## PdPtAu₂ [P6̄m2]
DFT-LDA results
formation enthalpy: 0.01 eV/atom

## TaMoSe₄, two-dimensional crystal, in-plane uniaxial ε = -2%, ⊥ shortest lattice translation
r2SCAN meta-GGA results
average DOS within approximately ±0.2 eV of the Fermi level: 0.490 states/eV per atom
ΔE vs. the undeformed cell: 4.534 meV atom⁻¹
in-plane uniaxial stress (+ tensile, − compressive): -2.014 N/m

## InHgO [P4/mmm]
DFT (PBEsol) results
volume: 18.9 A^3/atom

## PbZn₂SeTe₂ [Cm]
HSE06@PBE results
calculated band gap: 0.95 eV